Simulation summary

At the r²SCAN level, orthorhombic YbCoO$_3$ shows a computed band gap of 0.26 eV. According to HSE, tetragonal copper cadmium indium selenide CuCdInSe$_3$ (I-42d, no. 122) has a computed band gap of 0.92 eV.